Calculated properties

orthorhombic F2HK [Cmc21]
functional: r²SCAN, an upper bound
potential well depth ΔE of the polar state: 8.1 meV atom⁻¹
polarization switching barrier: 59.7 meV atom⁻¹

rhombohedral BaCo2O8P2 [R-3]
functional: r²SCAN
maximum atomic magnetic moment μ_max: 2.56 μ_B
ferromagnetic stabilization energy relative to the lowest competing magnetic order: -158 meV per magnetic atom